First-principles data

Crystal  Space group  Case  Theory  Remark  Result
Ga₇Au₃Ho  R-3c, No. 167  -  r2SCAN  -  median-to-maximum ratio of the plasma frequencies along the three principal axes 1; total solar absorptance of a smooth, flat surface 35 %; visible light transmittance of a film 10 nm thick 12 %; LSPR quality factor −ε′/ε″ (λ = 633 nm) 0.11; R(633 nm) 67 %; variation of reflectance R with polarisation at 633 nm 6 points
CoTmGe₂  Cmcm, No. 63  -  r2SCAN  -  median-to-maximum ratio of the plasma frequencies along the three principal axes 0.87; total solar absorptance of a smooth, flat surface 47 %; visible light transmittance of a film 10 nm thick 37 %; LSPR quality factor −ε′/ε″ (λ = 633 nm) 0.00; R(633 nm) 42 %; variation of reflectance R with polarisation at 633 nm 12 points
Ga₂MnCr₃  P4mm, No. 99  -  r2SCAN  -  median-to-maximum ratio of the plasma frequencies along the three principal axes 1; total solar absorptance of a smooth, flat surface 47 %; visible light transmittance of a film 10 nm thick 21 %; LSPR quality factor −ε′/ε″ (λ = 633 nm) 0.00; R(633 nm) 49 %; variation of reflectance R with polarisation at 633 nm 4 points
SnTi₃O  Cmcm, No. 63  -  r2SCAN  -  median-to-maximum ratio of the plasma frequencies along the three principal axes 0.85; total solar absorptance of a smooth, flat surface 43 %; visible light transmittance of a film 10 nm thick 26 %; LSPR quality factor −ε′/ε″ (λ = 633 nm) 0.04; R(633 nm) 54 %; variation of reflectance R with polarisation at 633 nm 7 points
yttrium nickel borocarbide  I4/mmm, No. 139  -  r2SCAN  -  median-to-maximum ratio of the plasma frequencies along the three principal axes 1; total solar absorptance of a smooth, flat surface 45 %; visible light transmittance of a film 10 nm thick 25 %; LSPR quality factor −ε′/ε″ (λ = 633 nm) 0.00; R(633 nm) 52 %; variation of reflectance R with polarisation at 633 nm 4 points
Ti₂Ge  P6₃/mmc, No. 194  -  r2SCAN+rVV10  only rough, in a semimetal  median-to-maximum ratio of the plasma frequencies along the three principal axes 0.71
tiemannite (mercury(II) selenide)  -  wavelength: 633, thickness: 10  PBEsol  only rough, in a semimetal  median-to-maximum ratio of the plasma frequencies along the three principal axes 1
Sr₅Li₆  Cmmm, No. 65  -  r2SCAN  -  median-to-maximum ratio of the plasma frequencies along the three principal axes 0.81; total solar absorptance of a smooth, flat surface 14 %; visible light transmittance of a film 10 nm thick 75.9 %; LSPR quality factor −ε′/ε″ (λ = 555 nm) 4.08; R(555 nm) 84 %; variation of reflectance R with polarisation at 555 nm 2 points
molybdenum(III) sulfide  P2₁/m, No. 11  -  r2SCAN  -  median-to-maximum ratio of the plasma frequencies along the three principal axes 0.29; total solar absorptance of a smooth, flat surface 58 %; visible light transmittance of a film 200 nm thick 0.00 %; LSPR quality factor −ε′/ε″ (λ = 555 nm) 0.00; R(555 nm) 40 %; variation of reflectance R with polarisation at 555 nm 8 points
Sn₂CuCoSc₂  Pmc2₁, No. 26  wavelength: 633, thickness: 10  r2SCAN+rVV10  only rough, in a semimetal  median-to-maximum ratio of the plasma frequencies along the three principal axes 0.97
Bi₄Sn₂Tl₃  Cccm, No. 66  -  r2SCAN+rVV10  -  median-to-maximum ratio of the plasma frequencies along the three principal axes 0.89; total solar absorptance of a smooth, flat surface 25 %; visible light transmittance of a film 200 nm thick 0.00 %; LSPR quality factor −ε′/ε″ (λ = 555 nm) 0.59; R(555 nm) 67 %; variation of reflectance R with polarisation at 555 nm 18 points
BiSc4Te3  I4/mmm  -  r2SCAN  -  median-to-maximum ratio of the plasma frequencies along the three principal axes 1; total solar absorptance of a smooth, flat surface 58 %; visible light transmittance of a film 10 nm thick 52 %; LSPR quality factor −ε′/ε″ (λ = 633 nm) 0.00; R(633 nm) 26 %; variation of reflectance R with polarisation at 633 nm 1 points
Al₃BaSi  I4mm, No. 107  -  r2SCAN  -  median-to-maximum ratio of the plasma frequencies along the three principal axes 1; total solar absorptance of a smooth, flat surface 42 %; visible light transmittance of a film 10 nm thick 16 %; LSPR quality factor −ε′/ε″ (λ = 800 nm) 0.00; R(800 nm) 53 %; variation of reflectance R with polarisation at 800 nm 8 points
Zr₄CN₃  R-3m, No. 166  -  r2SCAN  -  median-to-maximum ratio of the plasma frequencies along the three principal axes 1; total solar absorptance of a smooth, flat surface 25 %; visible light transmittance of a film 10 nm thick 77 %; LSPR quality factor −ε′/ε″ (λ = 800 nm) 6.445; R(800 nm) 94 %; variation of reflectance R with polarisation at 800 nm 3 points
Ga₁₂PtTb₄  Im-3m, No. 229  -  r2SCAN  -  median-to-maximum ratio of the plasma frequencies along the three principal axes 1; total solar absorptance of a smooth, flat surface 35 %; visible light transmittance of a film 10 nm thick 16 %; LSPR quality factor −ε′/ε″ (λ = 300 nm) 0.519; R(300 nm) 56 %; variation of reflectance R with polarisation at 300 nm 0 points
Bi₈Cu₃La₄  P-42m, No. 111  -  r2SCAN  -  median-to-maximum ratio of the plasma frequencies along the three principal axes 1; total solar absorptance of a smooth, flat surface 45 %; visible light transmittance of a film 200 nm thick 0.00 %; LSPR quality factor −ε′/ε″ (λ = 555 nm) 0.00; R(555 nm) 45 %; variation of reflectance R with polarisation at 555 nm 4 points
Sn₃In₃La₂  Pmmm, No. 47  -  r2SCAN  -  median-to-maximum ratio of the plasma frequencies along the three principal axes 0.98; total solar absorptance of a smooth, flat surface 26 %; visible light transmittance of a film 10 nm thick 23 %; LSPR quality factor −ε′/ε″ (λ = 633 nm) 0.80; R(633 nm) 72 %; variation of reflectance R with polarisation at 633 nm 2 points
Co₂Fe  P4/mmm, No. 123  -  r2SCAN  -  median-to-maximum ratio of the plasma frequencies along the three principal axes 1; total solar absorptance of a smooth, flat surface 35 %; visible light transmittance of a film 10 nm thick 27 %; LSPR quality factor −ε′/ε″ (λ = 633 nm) 0.08; R(633 nm) 52 %; variation of reflectance R with polarisation at 633 nm 0 points
Pd₄Se  P-42₁c, No. 114  -  r2SCAN+rVV10  -  median-to-maximum ratio of the plasma frequencies along the three principal axes 1; total solar absorptance of a smooth, flat surface 43 %; visible light transmittance of a film 10 nm thick 29 %; LSPR quality factor −ε′/ε″ (λ = 633 nm) 0.08; R(633 nm) 53 %; variation of reflectance R with polarisation at 633 nm 0 points
yttrium disilicide  P6/mmm, No. 191  -  r2SCAN  -  median-to-maximum ratio of the plasma frequencies along the three principal axes 1; total solar absorptance of a smooth, flat surface 30 %; visible light transmittance of a film 10 nm thick 21 %; LSPR quality factor −ε′/ε″ (λ = 633 nm) 0.85; R(633 nm) 71 %; variation of reflectance R with polarisation at 633 nm 26 points
In3Te2Se2  C2/m  -  r2SCAN+rVV10  -  median-to-maximum ratio of the plasma frequencies along the three principal axes 0.97; total solar absorptance of a smooth, flat surface 61 %; visible light transmittance of a film 10 nm thick 47 %; LSPR quality factor −ε′/ε″ (λ = 633 nm) 0.00; R(633 nm) 33 %; variation of reflectance R with polarisation at 633 nm 5 points
HgCd2  I4/mmm  -  r2SCAN  -  median-to-maximum ratio of the plasma frequencies along the three principal axes 1; total solar absorptance of a smooth, flat surface 19 %; visible light transmittance of a film 10 nm thick 15 %; LSPR quality factor −ε′/ε″ (λ = 350 nm) 3.17; R(350 nm) 84 %; variation of reflectance R with polarisation at 350 nm 7 points
InNbHf₂  P4/mmm, No. 123  -  r2SCAN+rVV10  -  median-to-maximum ratio of the plasma frequencies along the three principal axes 1; total solar absorptance of a smooth, flat surface 46 %; visible light transmittance of a film 10 nm thick 27 %; LSPR quality factor −ε′/ε″ (λ = 633 nm) 0.00; R(633 nm) 48 %; variation of reflectance R with polarisation at 633 nm 9 points
In₄Ni₄Sr₃  I-43m, No. 217  -  r2SCAN  -  median-to-maximum ratio of the plasma frequencies along the three principal axes 1; total solar absorptance of a smooth, flat surface 42 %; visible light transmittance of a film 200 nm thick 0.00 %; LSPR quality factor −ε′/ε″ (λ = 555 nm) 0.28; R(555 nm) 54 %; variation of reflectance R with polarisation at 555 nm 0 points